DFT results

BaSr2ZrO5 (barium strontium zirconium oxide) in Immm by r²SCAN shifted to the HSE06 gap -> onset of direct absorption at 1 per μm 5.02 eV, calculated onset above band gap 0.46 eV, onset of direct absorption at 10 per μm 5.50 eV, direct absorption at 589 nm 0.00 per μm, efficiency of an ideal solar cell 0.5 μm thick by direct absorption 0.0 %
LiAcPuTe3 (lithium actinium plutonium telluride) in P21/m by r²SCAN+rVV10 -> volume 32.8 Å³/atom
NbOCl2 in C2/m by HSE06 -> calculated band gap 1.64 eV
Ca-Mg-Zn compound Ca2MgZn2 in C2/c by r2SCAN -> unscreened plasma energy of free electrons 4.07 eV, least unscreened plasma energy over polarisations 3.35 eV, lowest plasmon 10.60 eV, plasmonic quality −ε1/ε2 at 633 nm 2.1, sunlight absorbed by an opaque piece 21 %, daylight through a 10 nm film 46 %
Nb-Pd-Pt compound NbPd2Pt in Pmmn by r2SCAN -> volume 15.4 Å³/atom
NaSe2 (sodium selenide) in I-42d by r²SCAN+rVV10 -> energy above hull 1 meV/atom, cohesive energy 2.86 eV/atom, density 3.89 g/cm³
K3La2AcTe6 in C2/m by r²SCAN+rVV10 -> formation energy -1.75 eV/atom
Y-Pt-Au-Ga compound Y2PtAuGa4 in Amm2 by r2SCAN -> volume 18.6 Å³/atom